First-principles data

[rev-vdW-DF2] the reaction H2* + Cl* → HCl* + H* on Al/Cu-terminated θ-CuAl2(101) (remark: this method missed its lab check): activation barrier from the separately adsorbed reactants = 1.25 eV
[rev-vdW-DF2] Co(CO)3(NO) adsorbed on Al/Co-terminated CoAl(110) precovered with 14.3 Al per nm², 0.91 nm² cell (remark: the surface itself rearranges; the layer rearranges into a lower form than its reference; an adsorbed state may be short-lived): N-O bond length within the adsorbate = 1.56 Å
[DD-PBE0 on HSE06 geometries] monoclinic HfO2 in No. 14, La(Hf)-La(Hf), charge -1, spin 1/2, about C1 symmetry, nucleus: La with 7 O at 2.20 to 2.54 Å, part of the defect, 2.54 Å from the atom with the most spin (remark: this charge is never the stable one; the isotropic part lacks core polarization): isotropic ¹³⁹La hyperfine coupling a = 23.4 MHz, axial ¹³⁹La hyperfine coupling b (A∥ = a + 2b) = 14.8 MHz
[HSE06] hexagonal BN, Be(B)-C(N), at the measured lattice, charge 0, spin 1, about C2v symmetry, nucleus: C with 2 B at 1.50 Å and 1 Be at 1.76 Å, part of the defect and with the most spin (remark: the ground state is unsure): isotropic ¹³C hyperfine coupling a = 33.0 MHz, axial ¹³C hyperfine coupling b (A∥ = a + 2b) = -33.3 MHz, net spin on the atom (in its Voronoi cell) = 1.258 electrons, net s spin on the atom (in its PAW sphere) = 0.034 electrons, net p spin on the atom (in its PAW sphere) = 0.718 electrons
[RPBE+D4] diffusion of the Mo vacancy along the coincidence interface of tetragonal MoSi2(110) with two sheets of graphene, matched at 4:13 surface cells, rotated by 13.9°, graphene strained by 2.1% and 1.8% (remark: the same calculation in r2SCAN missed its lab check; an idealized interface; its electronic state is unsure; its dispersion energy is unsure): segregation energy from the same defect in bulk MoSi2 (negative if bound) = -2.20 eV
[HISS] diamond cubic Si, As(Si)-F(i), net spin 0 μB at charge +2 and 1 μB at charge +1 (remark: one charge is never the lowest (negative U); the pair isn't bound at some charges; such values missed their lab check): vertical emission energy if radiative (electron capture at charge +2) = 0.34 eV, vertical photoionization energy (electron release from charge +1) = 0.76 eV, vertical emission energy if radiative (hole capture at charge +1) = 0.66 eV, vertical photoionization energy (hole release from charge +2) = 1.09 eV
[r2SCAN with a full core hole] amorphous indium gallium oxide with an atomic In:Ga ratio of 2:1, mean spectrum of 8 random O atoms, defect-free, quenched sample 8, 1 eV broadening, energy scale calibrated to ZnO's measured peak (remark: not checked against measurements; a learned potential made the glass): peak cross-section of the O K-edge absorption (the only peak) = 1.00 Mb
[r2SCAN] Be/O co-substituted zinc-blende Al0.75Sc0.25N with cation-site Be and anion-site O fractions of 8.33% and 8.33% respectively, stress-free, one quasi-random Al32Sc12Be4N44O4 cell (remark: not checked against measurements): lattice constant a = 4.468 Å
[rev-vdW-DF2] hexafluorobutadiene adsorbed on W(110), with half a layer of O in threefold hollows (2×1), coverage 0.88 per nm², intact: shortest bond from adsorbate C to surface W = 2.22 Å
[rev-vdW-DF2] clean θ-TaN(0001) slab terminated in Ta, ordered monolayer of the thiol C10H5F17S (R-SH → RS* + ½ H2, R = 1H,1H,2H,2H-perfluorodecyl), 3.36 molecules per nm², 1 per cell (remark: this kind of calculation missed its lab check): monolayer thickness (from the uncoated surface's top atom to the molecules', not counting H) = 13.4 Å
[HSE06-D3(BJ)//r2SCAN+rVV10] Ge(100)-(2×1), with one SH and one H on each dimer, and every SH on the same side of the row, etch step (*Ge)2(*GeH)Ge(SH) + HCl(g) → (*Ge)2(*GeH)GeCl + H2S(g) (HCl replacing SH), at the Ge that starts bonded to S at 2.27, Ge at 2.45, Ge at 2.46 and Ge at 2.51 Å, whose 2.27 Å bond breaks, 1.28 nm² cell (remark: r2SCAN+rVV10 missed its lab check on barriers): activation barrier (from the adsorbed state) = 0.88 eV, transition-state energy (relative to the separated reactants) = 0.48 eV, reverse barrier (from the adsorbed products) = 0.87 eV
[HSE06 ΔSCF on r2SCAN+rVV10 geometries] α-cristobalite SiO2(101) with 4.9 single silanols per nm², S atom (in C2H6OSSb; bonded to H and Sb) of the adsorbed product of the step O-Sb(OEt)2* + H2S → O-Sb(OEt)(SH)* + EtOH (earlier: Sb(OEt)3 binds at O-H and loses OEt as EtOH), coverage 0.61 per nm² (remark: not checked against measurements; the product may have lower forms; less sure, as electrons probably drifted into a level that the hole pulls down): core-level S 2p3/2 binding-energy shift (relative to S bonded to 2 H in gaseous H2S) = -1.89 eV